formula; symmetry; functional; result
MnPdF₆ (manganese palladium fluoride); Fm-3m, no. 225; r2SCAN+U; volume per atom 15.2 Å³ per atom
TiO(OH)₂·H₂O; Cm, no. 8; r2SCAN+rVV10; volume per atom 9.7 Å³ per atom
Cu3InS3; R-3; r²SCAN; "density 5.47 g/cm3; ΔE vs. competing phases 100 meV per atom; cohesive energy per atom 3.64 eV per atom"
Sc3Ni4Sb4; I-42m; GGA-PBE; theoretical electronic band gap 0.00 eV